LDA predicts that ordered In₀.₅Al₀.₅Sb (#160) (with the lattice vectors of InGaSb₂) has a mean nearest-neighbour distance of 2.677 Å and an average distance from the Al site to its 4 nearest neighbors of 2.670 Å. PBE predicts that TiFeCoNi (P4mm) (on the lattice of TiFeCoPt) has a mean nearest-neighbour distance of 2.545 Å and an average distance from the Ni site to its 14 nearest neighbors of 2.787 Å. PBE gives MnS (manganese sulfide) (#166) (-2.25% biaxial strain in (0001), no Poisson relaxation) a mean nearest-neighbour distance of 2.527 Å, a distance from manganese to the closest atom in its first coordination shell of 2.527 Å and a longest center-to-vertex distance in the Mn coordination polyhedron of 2.527 Å. PBE predicts that Zr₂HfCN₂ (#156) (with the lattice vectors of Ti₂HfCN₂) has a mean nearest-neighbour distance of 2.179 Å and an average distance from the Zr site to its 6 nearest neighbors of 2.203 Å. PBE gives ordered W₀.₅Mo₀.₅ (#146) (+1% strain along the [11̄00] axis, no transverse cell relaxation) a mean nearest-neighbour distance of 2.609 Å, a distance from tungsten to the closest atom in its first coordination shell of 2.533 Å and a longest center-to-vertex distance in the W coordination polyhedron of 3.127 Å. PBEsol predicts that CoFe (#65) (+2.25% strain along the [001] axis, no transverse cell relaxation) has a mean nearest-neighbour distance of 2.437 Å, a distance from iron to the closest atom in its first coordination shell of 2.437 Å and a longest center-to-vertex distance in the Fe coordination polyhedron of 2.457 Å. PBE+D3(BJ) gives TiF2Br2 (Cmmm) (+2% biaxial strain in the (010) plane, other dimensions held) a mean nearest-neighbour distance of 2.155 Å, a distance from bromine to the closest atom in its first coordination shell of 2.398 Å and a longest center-to-vertex distance in the Br coordination polyhedron of 2.398 Å. r2SCAN gives V3Al2N (P4132) (+3% biaxial strain in the (001) plane, other dimensions held) a mean nearest-neighbour distance of 2.222 Å, a distance from aluminum to the closest atom in its first coordination shell of 2.486 Å and a longest center-to-vertex distance in the Al coordination polyhedron of 2.904 Å. PBEsol predicts that ordered Ga₀.₅Al₀.₅N (#6) (+2.4% biaxial strain in (010), no Poisson relaxation) has a mean nearest-neighbour distance of 1.937 Å, a distance from gallium to the closest atom in its first coordination shell of 1.959 Å and a longest center-to-vertex distance in the Ga coordination polyhedron of 1.998 Å. r2SCAN gives Cu4In3AlO8 (P2/m) (+1% uniaxial strain along [001], other dimensions held) a mean nearest-neighbour distance of 1.919 Å, a distance from copper to the closest atom in its first coordination shell of 1.852 Å and a longest center-to-vertex distance in the Cu coordination polyhedron of 1.862 Å. LDA gives CdGa2S4 (I-4) (on the lattice of CdAl2S4) a mean nearest-neighbour distance of 2.301 Å and an average distance from the Ga site to its 4 nearest neighbors of 2.269 Å. rev-vdW-DF2 predicts that SnSe (tin selenide) (#63) (with the lattice vectors of PbSe) has a mean nearest-neighbour distance of 2.733 Å and an average distance from the Sn site to its 5 nearest neighbors of 3.025 Å. PBEsol predicts that ScInAl₂O₆ (#146) (with the lattice vectors of ScTiAl₂O₆) has a mean nearest-neighbour distance of 1.900 Å and an average distance from the In site to its 6 nearest neighbors of 2.174 Å. r2SCAN predicts that HgTl₂Te₄ (#82) (with the lattice vectors of HgIn₂Te₄) has a mean nearest-neighbour distance of 2.855 Å and an average distance from the Tl site to its 4 nearest neighbors of 2.885 Å. PBEsol gives TiPdGe₂ (#31) ([001]–[100] shear strain: +2.25%) a mean nearest-neighbour distance of 2.559 Å, a distance from titanium to the closest atom in its first coordination shell of 2.603 Å and a longest center-to-vertex distance in the Ti coordination polyhedron of 2.687 Å. PBEsol predicts that GaBP₂ (#115) (-3% biaxial strain in (001), no Poisson relaxation) has a mean nearest-neighbour distance of 2.058 Å, a distance from boron to the closest atom in its first coordination shell of 1.992 Å and a longest center-to-vertex distance in the B coordination polyhedron of 1.992 Å. LDA predicts that BaSrNb₂O₆ (#166) (with the lattice vectors of BaSrTi₂O₆) has a mean nearest-neighbour distance of 2.111 Å and an average distance from the Nb site to its 6 nearest neighbors of 1.950 Å. PBE gives Sb₂AlAs₃ (#156) (with the lattice vectors of In₂AlAs₃) a mean nearest-neighbour distance of 2.709 Å and an average distance from the Sb site to its 4 nearest neighbors of 2.822 Å. PBEsol predicts that GeHfO4 (P21/m) (+3% uniaxial strain along [100], other dimensions held) has a mean nearest-neighbour distance of 1.841 Å, a distance from oxygen to the closest atom in its first coordination shell of 1.749 Å and a longest center-to-vertex distance in the O coordination polyhedron of 2.133 Å. PBE predicts that Zn₂V₂O₇ (zinc pyrovanadate) (#12) (with the lattice vectors of Zn₂P₂O₇) has a mean nearest-neighbour distance of 1.740 Å and an average distance from the V site to its 4 nearest neighbors of 1.701 Å. PBE predicts that WTiO₄ (#65) (-4.5% biaxial strain in (100), no Poisson relaxation) has a mean nearest-neighbour distance of 1.917 Å, a distance from oxygen to the closest atom in its first coordination shell of 1.888 Å and a longest center-to-vertex distance in the O coordination polyhedron of 1.974 Å. PBEsol gives an atomically thin sheet of TiVO₄ (both in-plane lattice constants changed by +1.6%) a mean nearest-neighbour distance of 1.944 Å, a thickness between the outermost atoms of 1.894 Å, a distance from titanium to the closest atom in its first coordination shell of 1.960 Å and a longest center-to-vertex distance in the Ti coordination polyhedron of 1.981 Å. PBEsol predicts that CrMoN₂ (#8) ((100) biaxial strain, ε = -1.2%) (remark: doubtful: the cells may differ in a second way, such as a distortion that only some of them made, so their differences needn't come from the stated change) has a mean nearest-neighbour distance of 2.017 Å, a distance from molybdenum to the closest atom in its first coordination shell of 2.049 Å and a longest center-to-vertex distance in the Mo coordination polyhedron of 2.161 Å. PBE+D3(BJ) gives MoSSe (#164) (+4.5% strain along the [0001] axis, no transverse cell relaxation) a mean nearest-neighbour distance of 2.448 Å, a distance from molybdenum to the closest atom in its first coordination shell of 2.408 Å and a longest center-to-vertex distance in the Mo coordination polyhedron of 2.527 Å. rev-vdW-DF2 gives CdS (cadmium sulfide) (#154) (remark: doubtful) a mean nearest-neighbour distance of 2.568 Å, a cell length a of 3.922 Å and an average distance from the Cd site to its 2 nearest neighbors of 2.568 Å. PBE gives MgRuSn₄ (#140) (+2.4% biaxial strain in (001), no Poisson relaxation) a mean nearest-neighbour distance of 2.900 Å, a distance from ruthenium to the closest atom in its first coordination shell of 2.846 Å and a longest center-to-vertex distance in the Ru coordination polyhedron of 2.927 Å. rev-vdW-DF2 predicts that tolbachite (copper(II) chloride) (#12) ([100]–[010] shear strain: +4.5%) has a mean nearest-neighbour distance of 2.283 Å, a distance from copper to the closest atom in its first coordination shell of 2.283 Å and a longest center-to-vertex distance in the Cu coordination polyhedron of 2.292 Å. PBE predicts that HfTiN2 (Pmmn) (+1.5% biaxial strain in the (001) plane, other dimensions held) has a mean nearest-neighbour distance of 2.191 Å, a distance from hafnium to the closest atom in its first coordination shell of 2.202 Å and a longest center-to-vertex distance in the Hf coordination polyhedron of 2.273 Å. PBE predicts that NbSiC₂ (#156) (+2.4% biaxial strain in (112̄0), no Poisson relaxation) has a mean nearest-neighbour distance of 2.003 Å, a distance from niobium to the closest atom in its first coordination shell of 2.052 Å and a longest center-to-vertex distance in the Nb coordination polyhedron of 2.243 Å. PBE predicts that MgCd2GeO4 (Amm2) (on the lattice of MgCd2SnO4) has a mean nearest-neighbour distance of 2.069 Å and an average distance from the Ge site to its 4 nearest neighbors of 2.034 Å. PBE predicts that CoRh₂O₄ (cobalt rhodite) (#227) (-2.25% biaxial strain in (001), no Poisson relaxation) has a mean nearest-neighbour distance of 1.966 Å, a distance from cobalt to the closest atom in its first coordination shell of 1.933 Å and a longest center-to-vertex distance in the Co coordination polyhedron of 1.933 Å. PBE gives LaAlO₃ (lanthanum aluminate) (#140) (+3% strain along the [001] axis, no transverse cell relaxation) a mean nearest-neighbour distance of 2.062 Å, a distance from aluminum to the closest atom in its first coordination shell of 1.926 Å and a longest center-to-vertex distance in the Al coordination polyhedron of 1.975 Å.